The (001) surface of MoCo2 [Cmcm] (6.1 Å slab) was studied in r²SCAN (remark: doubtful), where its work function equals 4.72 eV.
Within HSE, the (10-10) surface of Zr6SnBi2 [P-62m] (13.3 Å slab) is found to have a work function of 3.58 eV.
Within r²SCAN, the (010) surface of YNb2O6 [C2/m] (5.7 Å film) is found to have a work function of 3.04 eV.
The (010) surface of NiGeP3 [Cc] (15.8 Å slab) was studied in HSE, where its work function equals 4.58 eV.
The (10-10) surface of MgCu3Zn2 [P63/mmc] (7.2 Å film) was studied in HSE, where its work function equals 4.29 eV.
A film, in (110) orientation, of Hf2NbGa (approximately 7 Å thick, with Al on the outermost Ga sites) was studied in r²SCAN, where its work function equals 4.49 eV.
Within HSE06+D3(BJ), a 2D form of AsP [R-3m] (number of layers: 3) (remark: doubtful) is found to have a work function of 3.82 eV.
Within r2SCAN+SOC, the (101) surface of WRu3Si2 [P4/mmm] (11.0 Å slab) is found to have a work function of 4.33 eV.